Nb4Co3Ni3Al2 [Pm]
functional: DFT-PBEsol
transverse sound velocity v_t of the polycrystalline aggregate: 3.492 km s⁻¹
Θ_D (elastic): 494.1 K

Ba2Mn2AlIn5 [I4/mmm]
functional: DFT-HSE06
remark: not the ground state; doubtful
transverse sound velocity v_t of the polycrystalline aggregate: 1.919 km s⁻¹
Θ_D (elastic): 206.3 K

VWIrRh5 [Amm2]
functional: DFT-r2SCAN
transverse sound velocity v_t of the polycrystalline aggregate: 3.336 km s⁻¹
Θ_D (elastic): 461.3 K

CoNiRu2Cu3 [Imm2]
functional: PET-OMat-S (machine-learned potential)
transverse sound velocity v_t of the polycrystalline aggregate: 2.727 km s⁻¹
Θ_D (elastic): 395.0 K

TaTi2Nb12 [I4/m]
functional: DFT-PBEsol
transverse sound velocity v_t of the polycrystalline aggregate: 1.956 km s⁻¹
Θ_D (elastic): 254.9 K

Mn4Rh4Co3IrSi4 [P-43m]
functional: PET-OMat-S (machine-learned potential)
transverse sound velocity v_t of the polycrystalline aggregate: 2.862 km s⁻¹
Θ_D (elastic): 410.2 K

Cu3AgIn4Te8 [Cm]
functional: SevenNet-0 (machine-learned potential)
transverse sound velocity v_t of the polycrystalline aggregate: 1.309 km s⁻¹
Θ_D (elastic): 138.4 K

Y2Sc4As3Te3 [P-1]
functional: MACE-MPA-0 (machine-learned potential)
transverse sound velocity v_t of the polycrystalline aggregate: 2.811 km s⁻¹
Θ_D (elastic): 319.9 K

ordered Cd0.6Zn0.4Te [Cm]
functional: DFT-PBEsol
transverse sound velocity v_t of the polycrystalline aggregate: 1.724 km s⁻¹
Θ_D (elastic): 182.2 K

Ag4PdSn [C2]
functional: PET-MAD-S 1.6 (machine-learned potential)
transverse sound velocity v_t of the polycrystalline aggregate: 1.580 km s⁻¹
Θ_D (elastic): 203.7 K

Co2Cu5 [I4/mmm]
functional: DFT-PBEsol
transverse sound velocity v_t of the polycrystalline aggregate: 2.805 km s⁻¹
Θ_D (elastic): 419.9 K

Ag5CuAu2 [Pmm2]
functional: EAM (force field)
transverse sound velocity v_t of the polycrystalline aggregate: 1.668 km s⁻¹
Θ_D (elastic): 220.2 K